Simulation summary

## gaseous GeMe3(NEt2), name: (diethylamino)trimethylgermane
ωB97M-V without VV10//ωB97X-D3(BJ) results
remark: not checked against measurements
isotropic static electronic polarizability: 18.9 Å^3